Calculated properties

| crystal | space group | method | mean nearest-neighbour (NN) distance of palladium for a coordination number of 6 [Å] |
|---|---|---|---|
| PdPtS4Cl4 | P-1, No. 2 | r2SCAN+D3(BJ) | 2.383 |